Calculated properties

We ran r2SCAN meta-GGA on the (110) surface of Ti5Mn4Co (space group P4/mmm) (4.2 Å film) (remark: doubtful) and found that its work function is 4.21 eV.